DFT results

Formula	Space group	Functional	Remark	Maximum local magnetic moment [μB]	Magnetization [T]	abs(P(EF)) [%]	Ferromagnetic stabilization energy relative to the lowest competing magnetic order [meV per magnetic atom]
Zr4Co7Ga	R-3m	DFT (r2SCAN)	the magnetic order is undecided	1.53	0.00	0.00	-2